Computed values

Crystal; Symmetry; System; Theory; Remark; Result
HfCd2; P63/mmc; -1% biaxial strain in the (0001) plane; PBEsol; -; volume 19.9 Å³/atom
Al1 Co4 Ge3; R3; -; optB88-vdW; doubtful: it includes the strain energy of another functional's geometry; formation energy -0.26 eV/atom
Mg1 O2 Zn1; P-3m1; -1.2% [11-20] uniaxial strain; PBEsol; -; volume 9.5 Å³/atom
As1 B1 C2; Pmm2; +2% equibiaxial strain in (100); PBEsol; -; volume 9.5 Å³/atom